First-principles data

| compound | symmetry | system | theory | ρ(300 K) [μΩ cm] |
|---|---|---|---|---|
| trigonal Ir<sub>2</sub>NiSi<sub>6</sub> | P-3m1 | - | DFT (PBEsol) | 19.2 |
| tetragonal TiPd | P4/nmm | - | DFT (r2SCAN) | 25.2 |
| VMoIrAu | Pmmm | on the lattice of VMoIrRh | DFT (PBEsol) | 19.2 |
| tetragonal LuRuSn | P4/nmm | - | DFT (PBEsol) | 31.6 |